Computed values

Compound  Space group  Case  Theory  Result
Mn3Pt7  C2/m  -3% uniaxial strain along [010]  GGA-PBEsol  atomic volume 14.4 Å^3/atom
BScN2  P-3m1, No. 164  -  r²SCAN+rVV10  atomic volume 12.0 Å^3/atom
Nb3Cr5  Im-3m  -  MN15-L  computed energy band gap 0.00 eV
MgScAl6  P4/mmm, No. 123  under biaxial strain of -1% in the (001) plane  rev-vdW-DF2  DOS within ~0.2 eV of EF 0.392 states/eV per atom; energy relative to the unstrained structure 1.760 meV atom⁻¹; mean in-plane stress σ∥ (positive = tensile) -1.710 GPa